First-principles data

TaSb2 [C2/m] by DFT (r2SCAN) => V/N 22.7 Å³/atom
orthorhombic InZnNaCl4 [Pnma] by r2SCAN+rVV10 => V/N 25.8 Å³/atom
RbI3 [C2/m] by rev-vdW-DF2 => V/N 45.6 Å³/atom
ThPdAl [P-62m] by DFT (r2SCAN) => V/N 21.4 Å³/atom
PbPtI6 [C2/c] by r2SCAN+rVV10 => V/N 37.6 Å³/atom
orthorhombic NbO2Br [Cmcm] by DFT (r2SCAN) => V/N 20.0 Å³/atom
NaGeP [R3m] by DFT (r2SCAN) => V/N 21.9 Å³/atom
rhombohedral Sn2CdCaO6 [R3] by hybrid DFT (HSE06) => V/N 12.5 Å³/atom
monoclinic ZnCsSb2 [P21/c] by DFT (r2SCAN) => V/N 38.1 Å³/atom
monoclinic Sn5Hg6Cs5F29 [P2/m] by DFT (r2SCAN) => V/N 19.5 Å³/atom
trigonal Pa2CN2 [P-3m1] by DFT (r2SCAN) => V/N 14.8 Å³/atom
orthorhombic NiSc2As [Amm2] by DFT (r2SCAN) => V/N 17.7 Å³/atom
rhombohedral ScCsO2 [R3m] by DFT (r2SCAN) => V/N 16.2 Å³/atom
trigonal TiOF2 [P3121] by DFT (r2SCAN) => V/N 13.8 Å³/atom
tetragonal Tl8Tb [I4/mmm] by DFT (r2SCAN) => V/N 28.6 Å³/atom
rhombohedral In2HgBaP2 [R-3m] by DFT (r2SCAN) => V/N 30.2 Å³/atom
tetragonal TlNa2SbS4 [P-421c] by r2SCAN+rVV10 => V/N 24.4 Å³/atom
rhombohedral Pb2SeI2 [R-3m] by r2SCAN+rVV10 => V/N 36.5 Å³/atom
tetragonal In2RhMg2 [I4/mmm] by DFT (r2SCAN) => V/N 20.2 Å³/atom
cubic Al2Co [Fm-3m] by DFT (PBEsol) => V/N 14.7 Å³/atom
cubic CoLi2Ge [F-43m], spin polarization neglected by DFT (r2SCAN) => V/N 11.8 Å³/atom
tetragonal ZnPa2 [I4/mcm] by DFT (PBE) => V/N 22.8 Å³/atom
cubic PtOsSc2 [Fm-3m] by DFT (r2SCAN) => V/N 16.9 Å³/atom
tetragonal AlGaTe2 [I4cm] by r2SCAN+D4 => V/N 29.4 Å³/atom